{"formula": "HI adsorbed on bare NiSi(010), in the setting Pnma, whose b is the shortest axis", "case": "coverage 0.89 per nm², intact", "xc": "r²SCAN+rVV10", "remark": "the thin slab distorts; at best metastable, as a reacted form is lower in r2SCAN+rVV10", "shortest I_ads–Ni_surf bond distance [angstrom]": 2.63, "largest adsorption-induced change in I-H bond length [angstrom]": 0.025}
{"formula": "atomic I adsorbed on Ni-terminated δ-Ni2Si(100) (axes b < a < c)", "xc": "rev-vdW-DF2", "smallest bond length between I of the adsorbate and Ni of the surface [angstrom]": 2.56}
{"formula": "atomic I adsorbed on Al/Ni-terminated NiAl(110) precovered with 7.5 Cl per nm²", "case": "0.94 nm² cell", "xc": "rev-vdW-DF2", "smallest bond length between I of the adsorbate and Ni of the surface [angstrom]": 2.65, "smallest bond length between I of the adsorbate and Al of the surface [angstrom]": 2.89}